Calculated properties

[r2SCAN] polar orthorhombic (Pca21) HfO₂ with Ti on 12.5% of the cation sites, Hf₂₈Ti₄O₆₄ SQS supercell, one configuration, matched to the polar phase's (111) plane at -2% biaxial strain, own lowest-energy orientation (remark: not checked against measurements): minimum pseudocubic lattice parameter = 4.954 Å, intermediate axis length of the pseudocubic unit cell = 4.999 Å, longest edge of the pseudocubic cell = 5.181 Å
[HSE06] wurtzite AlN, complex formed by a Ga dopant on an Al site and a Ti dopant on an Al site, charge 0, spin 1/2, about C1 symmetry, nucleus: Ga with 4 N at 1.93 to 1.96 Å, part of the defect, 3.19 Å from the atom with the most spin (remark: the sign means little, as η is near 1): CQ(⁶⁹Ga) = 6.65 MHz, electric field gradient asymmetry parameter = 0.97
[rev-vdW-DF2] unfunctionalized NiAl(110), ordered monolayer of the phosphonic acid C12H27O3P (R-PO(OH)2 → RPO3H* + ½ H2, R = dodecyl) (remark: not checked against measurements; a small difference, which magnifies errors): grafting energy per additional molecule between grafting densities of 3.46 and 4.33 nm⁻² (negative = favourable) = -3.7 eV
[r2SCAN] Pd₂Al₃ (P3̄m1), C at a vacancy of Pd near Pd on Al's site, single substitution at one Al site, Wyckoff 2d: relaxation volume in a 180-site supercell = -5.2 Å^3, d_min(defect–Al) = 1.94 Å, net atomic charge of the C defect atom from Bader analysis = -2.58 e
[PBEsol on HSE06 geometries] cubic Y₂O₃, complex formed by a Hf dopant on an Y site and a N dopant on an O site, charge +1, spin 1/2, on the Y site with 6 O at a mean 2.28 Å, about C1 symmetry, nucleus: O with 4 Y at 2.24 to 2.32 Å, 3.04 Å from the atom with the most spin: ¹⁷O Fermi contact term = -1.71 MHz, electron–nuclear dipolar coupling constant T for ¹⁷O (A∥ = A_iso + 2T) = -3.20 MHz, nuclear quadrupole coupling constant of ¹⁷O = -0.62 MHz, local spin population from Voronoi analysis = 0.019 electrons
[rev-vdW-DF2] reaction of gaseous MoF₅ with 13/4 SiH₂I₂(g) to give solid MoSi₂, 5/4 SiF₄(g) and 13/2 HI(g) (remark: this method missed its lab check, putting depositions too far uphill): ΔE_elec of reaction = -3.29 eV, Gibbs free energy of reaction at 200 °C and 1 bar partial pressure of each gas = -5.12 eV, Gibbs free energy of reaction at 300 °C and 1 bar partial pressure of each gas = -5.45 eV, Gibbs free energy of reaction at 400 °C and 1 bar partial pressure of each gas = -5.78 eV
[HSE06 on r2SCAN geometries] amorphous In-Ga-Zn oxide (In:Ga:Zn = 3:2:1), Ga atom (bonded to 5 O; 3.89 Å from the defect) at an O vacancy holding one H (charge -1; as H on metal; the missing O was bonded to 1 In, 1 Ga and 1 Zn; nearest metals In at 1.9 Å, Ga at 2.0 Å, Zn at 2.4 Å, In at 2.5 Å and Ga at 3.0 Å) (remark: such values missed their lab check; a learned potential made the glass; it may ionize in a larger cell; metals trap two of the electrons, and in HSE06 such forms are almost never as stable as charge +1; includes a lasting rearrangement of the glass): ⁷¹Ga quadrupolar coupling constant C_Q = -22.8 MHz
[r2SCAN + one-dimensional multiphonon theory with HSE06 coupling] anatase (TiO₂), Mg dopant on a Ti site, total magnetic moment 1 μB for q = -1 and 0 μB for q = -2 (remark: one charge is never the lowest (negative U); the host also self-traps holes; from an extrapolated curve; such values missed their lab check badly, and real capture can be far faster): direct nonradiative multiphonon hole capture cross section at room temperature, initial charge state -2 = 1.1e-15 cm²
[r2SCAN+rVV10] amorphous SiOCN (hydrogen content 11 at.%, cell composition Si₄₀O₄₀N₁₈C₁₀H₁₄), reaction Si-O + HCl → Si-Cl + H-O of one molecule with one Si-O bond, at one 1.63 Å bond picked for a low transition state and for a low product, with the attacked Si bonded to 4 O, and the leaving O to 2 Si at an angle of 144° to the bond, with the molecule beside it, before it reacts (remark: the glass is a bond-switching model): net Bader charge of the silicon atom under attack = 3.26 e, Bader charge q(O) of the leaving atom = -1.63 e, Bader charge on the Cl atom of the molecule = -0.36 e, QTAIM charge of the transferred H atom = 0.35 e
[r2SCAN+rVV10//rev-vdW-DF2] elementary step cyclo[CH₂CHCHCHCHCHCHCH]* → cyclo[CHCHCHCHCHCHCHCH]* + H* on η2-phase CuAl(001) with mixed Al/Cu termination (lattice setting b < c < a) (remark: not checked against measurements): reaction energy at infinite separation of the adsorbed species = -0.14 eV
[rev-vdW-DF2] atomic H adsorbed on Ru(0001) precovered with 2.9 CH2CHCH2 per nm², 1.02 nm² cell (remark: this method missed its lab check on clean surfaces): formation energy relative to H₂(g) = -0.59 eV, weakening of adsorption relative to the clean surface (positive if weaker) = 0.03 eV
[r2SCAN] In-Ga-Zn oxide (amorphous, 1:2:1 metal atomic ratio), Zn atom (neighbours O at 1.90, 1.93, 2.01 and 2.13 Å; nearest metal Ga at 2.96 Å; 6.19 Å from the defect) at an O vacancy holding one H (charge 0; as H on metal; the missing O was bonded to 1 In and 2 Ga; nearest metals Ga at 1.8 Å, Ga at 2.3 Å, Ga at 3.1 Å, In at 3.4 Å and Ga at 3.5 Å) (remark: a learned potential made the glass; this form is never the stable one in HSE06): local s spin magnetization inside the PAW sphere = 0.003 electrons, spin-up minus spin-down p occupancy of the atom's PAW sphere = 0.003 electrons, d contribution to the atomic spin moment inside the PAW sphere = 0.003 electrons
[rev-vdW-DF2] activated complex for nitrogen diffusion into the (110) face of RuAl terminated by aluminum and ruthenium, N coverage 1.3 × 10¹⁴ cm⁻², lowest-energy adsorption site ↔ lowest-energy subsurface site no deeper than 2.15 Å: lower of the two N vibrational frequencies perpendicular to the path (host atoms fixed) = 442 cm⁻¹, wavenumber ν̃ of the higher of two localised N modes across the path in a static lattice = 781 cm⁻¹
[optB88-vdW//rev-vdW-DF2] the reaction SiCl2OCH3* → SiClOCH3* + Cl* on Si-terminated HfSi(210) (axes b < c < a) (remark: the same calculation in rev-vdW-DF2 missed its lab check): transition-state energy relative to the adsorbed reactant = 0.03 eV
[r2SCAN molecular dynamics] Si₂N₂O, recoiling N atom, Si2N2O-type structure (a > b > c), 3 Si neighbours, 200 atoms, 0 K, knock-on launched ≈3° from [001], 63° off the nearest bonded-neighbour direction, 0.2 Å impact parameter with the N atom 4.8 Å ahead, single 61.6 eV recoil: PKA kinetic energy at t = 293.65 fs = 0.39 eV, PKA kinetic energy at t = 437.34 fs = 0.03 eV
[HSE06 on r2SCAN geometries] substitutional Ge_(1−x)Zn_x (Fd-3m, x = 3.12%, [Zn] = 1.4×10²¹ cm⁻³), periodic arrangement of neutral dopant atoms, undoped bulk r2SCAN cell dimensions, without spin-orbit coupling, E_CBM evaluated at L (remark: not checked against measurements): ΔE on doping of the lowest split VBM level = -0.992 eV, weight of the lowest split VBM level in the spectral function = 9 %, doping-induced shift of the second-lowest sublevel of the split valence band edge = 0.355 eV, share of the valence-band-edge spectral weight in the second-lowest split level = 89 %
[r2SCAN+rVV10 on rescaled rev-vdW-DF2 geometries] atomic fluorine incorporated interstitially just below the Si-terminated (101̄2) facet of TaSi₂, 5 F adatoms per cell (4.9 nm⁻²), the most weakly bound one moved to its preferred subsurface site no deeper than 2.15 Å while the rest remain adsorbed (remark: the same calculation in rev-vdW-DF2 missed its lab check on pure metals; a host atom moved far off its site): energy relative to the adsorbed state F* = 3.48 eV
[HSE06] HfZrO₄ (P2₁), Pd dopant on a Hf site, ordered alloy: d_min(Pd–O), q = -4 = 2.05 Å, Pd displacement from the ideal lattice site, charge state -4 = 1.17 Å
[PBE0-D3(BJ)//ωB97X-D3(BJ)] gas-phase addition WO2Cl2 + SiCl(CH3)3 → WO(Si(CH3)3(O))Cl3 (remark: not checked against measurements): activation enthalpy at 298 K relative to the separated reactants on the singlet surface = 58.1 kJ mol⁻¹
[a mean-field microkinetic model on optB88-vdW//rev-vdW-DF2 (worse than guessing on published processes)] thermal ALD of CuAl2 on Al/Cu-terminated θ-CuAl2(101) from Cu(hfac)2, then Al(N(CH3)2)3, then H2, doses: 10 Pa for 2 s then 100 Pa for 10 s then 100 Pa for 10 s, with 5 s purges, hfac: hexafluoroacetylacetonate (remark: this model missed its lab check; the precursor already loosens a ligand as it lands; the model has no sink for the precursor's carbon, so any that stays limits growth; saturation is unsure, as dense layers rebuild the surface; no growth of CuAl2, with solid C favoured; that may be false, as this functional puts deposition too far uphill): net Al gain per ALD cycle at a substrate temperature of 200 °C = 0.00 atoms/nm², net Cu gain per ALD cycle at a substrate temperature of 200 °C = 0.00 atoms/nm²
[PBE0-D3(BJ)//ωB97X-D3(BJ)] the gas-phase dissociative ionization e⁻ + Sc(tBu)Cl2 → ScCl2⁺ + tBu + 2 e⁻ (remark: not checked against measurements): thermochemical reaction threshold ΔE(0 K) = 9.63 eV
[LDA] SrHfO₃ (perovskite, 8 f.u. cell, 2 Sn in place of Hf), one special quasirandom structure relaxed to zero stress, space group P21/m, pseudocubic a ≤ b ≤ c (remark: not checked against measurements): lattice parameter a = 4.026 Å, cell parameter along the b axis = 4.030 Å, c-axis length = 4.032 Å, unit-cell volume per formula unit (V/Z) = 65.40 Å^3, average bond angle at the anions bridging octahedra = 156.0 °, maximum angular distortion of the unit cell from 90° = 0.4 °
[r2SCAN on r2SCAN+rVV10 geometries] hydroxyl-covered monoclinic ZrO₂(1̄11) with a bridging OH density of 4.5 × 10¹⁴ cm⁻², surface Zr atom (bonded to 6 O, and to N of the adsorbate; 1.6 Å below the adsorbate-free surface's top heavy atom) beside intact adsorbed 1,2,4-triazole, θ = 0.75 nm⁻²: ground-state q_Bader(Zr) = 2.65 e, final-state partial charge on Zr from Bader analysis, including the charge of the core hole = 2.71 e
[r2SCAN] B in place of Si at the coincidence-lattice heterointerface of C54 TiSi₂(001) and body-centred cubic Ta(110), interface of 6:15 surface cells with one solute atom in each 1.18 nm², lattices rotated 10.7° relative to each other, Ta strain components 1.6% and 0.2%, shortest cell edge a and longest c (remark: not checked against measurements; an idealized interface, with no sites tried inside the Ta; may depend strongly on the coverage; the conductor would break within itself first): ΔEFS of a substitutional solute, bulk TiSi₂ site to TiSi₂ fracture surface (negative if bound) = -2.09 eV